We ran DFT (r2SCAN) on the point defect Cuᵢ in Li₂PoO₄ (space group P4₁22) (remark: may include the filling of a band) and found that its binding energy for single-Cu insertion is 0.78 eV.
When the point defect Si_{P} in Al₄AsP₃ (space group P6₃mc) is calculated with the study of a defect (r²SCAN+rVV10, along one configuration coordinate), the width of the acceptor-related luminescence band at room temperature is 0.26 eV and the HR factor of the defect is 4.7.
We ran DFT (r2SCAN) on MgTi8O6 (space group P2/m) and found that its magnetic moment is 0.00 μ_B/atom.
We ran DFT (r2SCAN) on ZrGaGe (space group Cmcm) and found that its computed Eg is 0.00 eV.
We ran DFT (r2SCAN) on Cd₂OsO₆ (space group P4₂/mnm) and found that its calculated density is 7.22 g/cm3, its formation energy ΔEcp relative to the most competing phases is 80 meV per atom and its crystal binding energy relative to isolated atoms is 4.08 eV per atom.
When Mn2FeCr5N8 (space group P4/mmm) is calculated with DFT (r2SCAN), the maximum magnetic moment on an individual atom is 3.37 Bohr magnetons, the saturation magnetisation μ_0M_s is 0.00 T, the abs(P(EF)) is 0.00 % and the E(lowest non-FM order) − E(FM) is -147 meV per magnetic atom.
We ran DFT (r2SCAN) on As₆S₅ (space group P1) and found that its ε∞ (r2SCAN) is 6.18.
We ran hybrid DFT (HSE06) on Bi4Si3O12 (space group I-43d) and found that its magnetic moment is 0.00 μ_B/atom.
When Cs2MgGeS4 (space group P42/nnm) is calculated with HSE06+D3, the computed Eg is 2.60 eV.
We ran r²SCAN+rVV10 on MgBe₄Se₃S₂ (space group Cmc2₁) and found that its magnetic moment is 0.00 μ_B/atom.
We ran DFT (r2SCAN) on GdGaAl22Ge6O48 (space group P1) and found that its E_f is -2.92 eV per atom.
We ran DFT (r2SCAN) on Ni5Ge4Si (space group P21/c) and found that its volume is 13.0 Å^3/atom.
We ran DFT (r2SCAN) on Co3RuPd2 (space group P-3m1) and found that its E_f is 0.09 eV per atom.
When NiCu₁₂Ga₃(0001) (space group P6₃/mmc) (slab: large) is calculated with RPBE, the ΔE_H (RPBE) is -0.28 eV, the E_ads of CH₃ (RPBE) is 1.01 eV and the difference in adsorption energy (H minus CH₃) calculated with the RPBE functional is -1.29 eV.
We ran DFT (r2SCAN) on the (0001) surface of diniobium trioxide (Nb₂O₃) (space group R-3c) and found that its electron work function is 3.61 eV.
We ran DFT (PBEsol) on NbInAl₂ (space group I4/mmm) and found that its shear elastic modulus is 85 GPa and its elastic modulus (E) is 207 GPa.
We ran DFT (r2SCAN) on LaAuO(001) (space group P4/nmm) and found that its surface formation energy is 0.57 J m⁻².
We ran DFT (r2SCAN) on V₄Si₄As₃Te (space group P4mm) and found that its calculated density is 6.20 g/cm3, its crystal binding energy relative to isolated atoms is 4.39 eV per atom and its DOS at EF is 0.28 per eV per atom.
We ran hybrid DFT (HSE06) on NaTlAs4O12 (space group C2/m) and found that its computed band gap including spin-orbit coupling is 3.18 eV.
When Hf₆N (space group P-31m) is calculated with DFT (r2SCAN), the calculated density is 13.10 g/cm3, the crystal binding energy relative to isolated atoms is 6.74 eV per atom and the DOS at EF is 0.658 per eV per atom.
When Hf₂Ti₉SbO₂₄ (space group P2) is calculated with hybrid DFT (HSE06), the computed Eg is 1.79 eV.
When B2 TiTc (elements: metals) is calculated with DFT (r2SCAN), the lowest antisite pair formation energy is 0.82 eV.
When SrScAlO4 (space group Pnma) is calculated with hybrid DFT (HSE06) (remark: without LO-TO splitting), the highest Γ-point phonon frequency is 733 cm^-1.
We ran DFT (r2SCAN) on Li4CoNi2CuSn4 (space group P21/m) and found that its maximum magnetic moment on an individual atom is 1.50 Bohr magnetons, its saturation magnetisation μ_0M_s is 0.00 T, its abs(P(EF)) is 0.00 % and its E(lowest non-FM order) − E(FM) is -11 meV per magnetic atom.